When ErSi on ZnSe(110) is calculated with r²SCAN, the interfacial energy per unit area (γ$_{int}$) is -1.11 J/m².
We ran r²SCAN on Si (100) contacted by PtSi, with Ti segregation and found that its interfacial energy per unit area (γ$_{int}$) is 0.48 J/m².